Calculated properties

* GaCr3O6 in Pna2_1: hybrid DFT (HSE06) theoretical Eg 3.91 eV